Formula, Symmetry, Case, Functional, Remark, Result
GaMe3 adsorbed on amorphous SiO2 with 2.1 OSiMe3 and 2.1 OH per nm², -, "coverage 0.69 per nm², intact", ωB97M-V//r2SCAN+rVV10, "not checked against measurements; distant slab atoms move, so it may depend on the cell's size; one small patch, and a learned potential made the glass; the surface is metastable, as it has a lower form", "energy of adsorption, negative when adsorption is favorable -0.83 eV"
monoclinic hafnium oxide, -, "Ca on the Hf site, in its lowest form at each charge", hybrid DFT (HSE06), a doubtful state; not checked against measurements, "V_rel (q = 0) 5.9 Å^3; dE_f/dε for biaxial strain in the (001) plane, tension positive, q = 0 -148 meV/%; strain derivative of the defect formation energy under uniaxial tension along [100], charge state 0 -58 meV/%"
amorphous sp²-bonded BN, -, "one NH3 molecule, at one cell's bottleneck, in a ring of 9 B and 9 N atoms, centred 2.48 Å from the nearest atom of the undisturbed glass, closest contact H to N 1.96 Å", transition-state theory on r2SCAN+rVV10, "not checked against measurements; the glass is a bond-switching model; for the intact gas, which may also react with the glass; the barrier is only a lower bound for its path; one of the path's saddles is unconfirmed, so the barrier may be too low; a lower path may be missing; uncertain by an order of magnitude or more; a real film may be far more permeable", decimal logarithm of the permeability P (mol m⁻¹ s⁻¹ Pa⁻¹) of that simulation cell in the dilute-gas limit at 200 °C -21.4; decimal logarithm of the permeability P (mol m⁻¹ s⁻¹ Pa⁻¹) of that simulation cell in the dilute-gas limit at 400 °C -19.7
silicon, -, "complex formed by B at a substitutional site and a F interstitial, charge 0, atom: F with 2 Si at 1.74 to 1.77 Å, part of the defect", HSE06 ΔSCF on r2SCAN geometries, "such values missed their lab check, which had only other elements; one k-point can split like atoms by about 0.3 eV", F 1s BE shift referenced to the F_i defect with charge +1 -0.42 eV
single adatom of Ir at a step of type A (square microfacet) on Cu(111), -, -, transition-state theory on RPBE with r2SCAN+rVV10's prefactor, "the same calculation in r2SCAN+rVV10 missed its lab check on barriers; the adatom is metastable, as it's lower once it enters or rearranges the surface; the prefactor is assumed, and may be tenfold off; only a scale, as the barrier is under 3 kT", step-edge exchange rate per path for adatom descent at 25 °C 5.9e+11 s⁻¹; step-edge exchange rate per path for adatom descent at 100 °C 7.6e+11 s⁻¹; step-edge exchange rate per path for adatom descent at 250 °C 1e+12 s⁻¹; step-edge exchange rate per path for adatom descent at 400 °C 1.2e+12 s⁻¹
amorphous-phase In₂O₃, -, "O atom (bonded to 3 In; 3.04 Å from the defect) at an O vacancy holding one H (charge -1; as H on metal; the missing O was bonded to 3 In; nearest metals In at 1.8 Å, In at 1.9 Å, In at 2.2 Å, In at 3.5 Å and In at 3.5 Å)", DFT (r2SCAN), "such values missed their lab check; a learned potential made the glass; it may ionize in a larger cell; metals trap two of the electrons, and in HSE06 such forms are almost never as stable as charge +1", ¹⁷O quadrupolar coupling constant C_Q 5.24 MHz; electric-field-gradient (EFG) asymmetry η 0.17
electron-impact cracking of SbCl₂I gas to SbClI⁺ + Cl + 2e⁻, -, -, PBE0-D3(BJ)//ωB97X-D3(BJ), not checked against measurements, thermochemical threshold at 0 K 11.31 eV
monoclinic IGZO, "P2/m, no. 10", "complex formed by Hf on the In site and a native O interstitial, with its cations ordered, in its lowest form at each charge", hybrid DFT (HSE06), not checked against measurements, "V_rel (q = +2, EF = VBM) 15.9 Å^3; charge-state +2 relaxation volume, Fermi level pinned to the conduction band edge 23.3 Å^3"
monoclinic zirconia, "P2₁/c, no. 14", "complex formed by a vacant O site and a vacant O site, charge -1, spin 1/2, on the O site with 4 Zr at a mean 2.21 Å and the O site with 4 Zr at a mean 2.21 Å, about Ci symmetry, nucleus: Zr with 5 O at 2.06 to 2.26 Å, with the most spin, mean of 2 alike", PBEsol on HSE06 geometries, -, spin-up minus spin-down electron count in the atom's Voronoi cell 0.246 electrons
amorphous Al2O3 with 7.2 OH per nm², -, "reaction O-H* + GaCl3 → O-GaCl2* + HCl at a full inhibitor layer of (dimethylamino)trimethylsilane (bound by SiMe3(NMe2) + H* → SiC3H9* + C2H7N; 2.7 per nm²), less one molecule per cell,, 1.11 nm² cell", HSE06-D3(BJ)//r2SCAN+rVV10, "not checked against measurements; from a constrained structure, not a true saddle; one patch of a glass that a learned potential made; the slab has a lower form; the true top may be higher", "ETS relative to the separated reactants -0.96 eV; Ea from the adsorbed state 1.31 eV; ΔETS, inhibited minus uninhibited surface, each at its best site 0.03 eV"
the gas-phase reaction cod → cyclo[CH2CHCHCH2CHCHCHCH] + H2, -, "cod: 1,5-cyclooctadiene", CCSD(T)//PBE0-D3(BJ), not checked against measurements, "heat of reaction, ΔH, at 298 K 105.6 kJ/mol"
"first intermediate in the aqueous cleavage of the Si-O bond of SiF-O at a corner of the cube Si8O12, whose other corners bear H (a cluster model of SiO2) by water", -, "3 further explicit waters, in pure water, associative path; at this point: adduct", B3LYP-D4/C-PCM, -, length of the Si–O bond to the leaving group 1.664 Å